ωB97M-V/C-PCM//B3LYP-D4 run on oxidation of the Ge–Si bond in GeH(OH)2-SiH3 (a cluster model of SiGe) by aqueous H2O2 in the presence of NH3, +3 explicit H2O, [preassociated etchant] = 1 M, stepwise oxidation (remark: this method missed its lab check) finished: relative Gibbs energy of the pre-reactive complex (25 °C, separated reactants as zero) = 21.2 kJ mol⁻¹, Gibbs energy of activation for TS1 measured from the separated reactants (Si-O formation and H transfer, 25 °C) = 50.3 kJ mol⁻¹, ΔG(INT) vs. separated reactants (bond intact, 25 °C) = 37.2 kJ mol⁻¹, Gibbs energy of the second transition state relative to the separated reactants (Ge-O forms, Ge-Si breaks, O-O breaks and 2 H transfers, 25 °C) = 49.5 kJ/mol, ΔG of the product complex vs. separated reactants (25 °C) = -430.6 kJ mol⁻¹
ωB97M-V/C-PCM//B3LYP-D4 run on attack of OH⁻ in water that breaks the Si-Si bond (SiH2-SiH2) of cyclic SiH2(SiH2)4 (an a-Si cluster model), explicit solvation by 3 further H2O, 1 mol dm⁻³ etchant, by an associative mechanism (remark: this method missed its lab check) finished: relative Gibbs energy of the pre-reactive complex (25 °C, separated reactants as zero) = 25.6 kJ mol⁻¹, ΔG_TS1 relative to the sum of the isolated reactants (Si–O bond making, T = 25 °C) = 35.8 kJ mol⁻¹, free energy of intermediate 1 (adduct) at 25 °C with respect to the separated reactants = 19.9 kJ mol⁻¹, relative Gibbs energy of TS2 (Si-Si cleavage, 25 °C, separated reactants = 0) = 49.7 kJ mol⁻¹, ΔG of the second intermediate vs. separated reactants (bond broken, new group bound to the center, 25 °C) = 5.1 kJ mol⁻¹, ΔG(TS3, H transfer) vs. separated reactants at 25 °C = 17.3 kJ mol⁻¹
LC-ωPBE-D3(BJ)/SMD//B3LYP-D4 run on Zn-Se bond breaking by HBr(aq) in ZnSe modeled as a Zn(OH)(H2O)2-SeH cluster, 3 additional explicit water molecules, 1 M preassociated etchant, incoming ligand binds to the metal first (remark: this method missed its lab check; includes the metal's uptake of water; the metal may hold too few waters) finished: relative Gibbs energy of the pre-reactive complex (25 °C, separated reactants as zero) = -54.2 kJ mol⁻¹, ΔG_TS1 relative to the sum of the isolated reactants (Zn–Br bond making, T = 25 °C) = -39.9 kJ mol⁻¹, G(intermediate) − G(separated reactants) at 25 °C (bond intact, new non-aqua ligand on the metal) = -74.6 kJ mol⁻¹, ΔG of TS2 vs. separated reactants (Zn–Se cleavage, 25 °C) = -18.0 kJ mol⁻¹, ΔG of the product complex vs. separated reactants (25 °C) = -27.1 kJ mol⁻¹
LC-ωPBE-D3(BJ)/SMD//B3LYP-D4 run on aqueous oxidation of the Si-As bond of SiH2(OH)-AsH2 (a cluster model of arsenic-doped silicon) by H2O2 with F⁻, +3 explicit H2O, [preassociated etchant] = 1 M, stepwise oxidation (remark: this method missed its lab check) finished: relative Gibbs energy of the pre-reactive complex (25 °C, separated reactants as zero) = 11.5 kJ mol⁻¹, ΔG_TS1 relative to the sum of the isolated reactants (Si–F bond making, T = 25 °C) = 42.9 kJ mol⁻¹, free energy of intermediate 1 (adduct) at 25 °C with respect to the separated reactants = 20.7 kJ mol⁻¹, ΔG of TS2 vs. separated reactants (Si–As cleavage, 25 °C) = 31.0 kJ mol⁻¹, ΔG of the second intermediate vs. separated reactants (bond broken, new group bound to the center, 25 °C) = 23.2 kJ mol⁻¹, Gibbs energy of the third transition state relative to the separated reactants (As-O forms, O-O breaks and 2 H transfers, 25 °C) = 100.9 kJ/mol